Calculated properties

[r2SCAN meta-GGA] MoSb2S (P-1): net moment = 0.00 μB per atom
[r2SCAN+rVV10] AgCdInSe3 (Cm), neutral Ag vacancy: change of the net moment by a vacancy = 0.00 μB
[r2SCAN meta-GGA] trigonal Ba3Si6O9N4 (#143), (0001) surface plane (remark: may be polar): surface energy = 1.03 J/m²
[r2SCAN meta-GGA] monoclinic Co2GeAs5 (#12): density = 6.77 g/cm³, energy above competing phases = 62 meV/atom, cohesive energy = 3.63 eV/atom, states at Fermi level = 0.21 per eV per atom
[r2SCAN+U] orthorhombic NbV7F16 (#71) (remark: the magnetic order is undecided): largest atomic moment = 2.30 μB, magnetisation = 0.00 T, lead of parallel spins over the best other order = -9 meV per magnetic atom
[r2SCAN meta-GGA] rhombohedral UReB4 (#166): volume = 9.9 Å³ per atom
[r2SCAN+rVV10] trigonal In3Te2 (#164), spin polarisation off: energy of formation = -0.25 eV per atom
[r2SCAN meta-GGA] CrO(PO4) (Pnma): density = 3.23 g/cm³, energy above competing phases = 5 meV/atom, cohesive energy = 5.11 eV/atom
[r2SCAN+rVV10] hexagonal Mg3BN3 (#194): density = 2.42 g/cm³, energy above competing phases = 23 meV/atom, cohesive energy = 4.80 eV/atom [measured: density = 2.39 g/cm³ (hexagonal, Mg3BN3(I), low-pressure phase)]
[r2SCAN+rVV10] orthorhombic La9Rh2Te7 (#71): bulk modulus = 55 GPa
[r2SCAN meta-GGA] triclinic Co3NiSi4 (#1), (010) surface plane, spin polarisation off: surface energy = 1.55 J/m²
[r2SCAN meta-GGA] CuAl2-type FeGe2, (112) surface plane: work function = 4.33 eV
[r2SCAN meta-GGA] Ti3NbTc4 (I4/mmm), (112) surface: work function = 3.98 eV
[r2SCAN meta-GGA] rhombohedral LaScHf2N4 (#166), (01-18) surface plane: work function = 1.89 eV
[r2SCAN meta-GGA] trigonal Pd3IrTe4 (#164), (01-11) surface plane: surface energy = 0.54 J/m²
[r2SCAN+rVV10, with faces that a learned potential relaxed and DFT didn't] cubic La (#225): formation energy of a 5 nm particle, from slabs that a learned potential relaxed and DFT didn't = 0.319 eV per atom
[r2SCAN+U] orthorhombic Bi7Ni4PO24 (#25): volume = 12.1 Å³ per atom
[r2SCAN meta-GGA] rhombohedral ordered W0.5Mo0.5O3 (#146): density = 5.79 g/cm³, energy above competing phases = 19 meV/atom, cohesive energy = 6.00 eV/atom
[r2SCAN meta-GGA] ZnGa2GeN4 (P-42m): shear modulus = 108 GPa, Young's modulus = 274 GPa
[DFT-LDA] LaPt3Au2 (R3m): net moment = 0.00 μB per atom
[GGA-PBEsol] K5As4 (C2/m): shear modulus = 12 GPa, Young's modulus = 30 GPa
[r2SCAN meta-GGA] orthorhombic NaSr2AsO4 (#31): density = 4.47 g/cm³, energy above competing phases = -20 meV/atom, cohesive energy = 4.75 eV/atom
[r2SCAN+rVV10] rhombohedral CaYSi2Te6 (#146), (0001) surface plane: surface energy = 0.16 J/m²
[r2SCAN meta-GGA] NiP (P63/mmc): density = 6.05 g/cm³, energy above competing phases = 64 meV/atom, cohesive energy = 4.44 eV/atom, states at Fermi level = 0.34 per eV per atom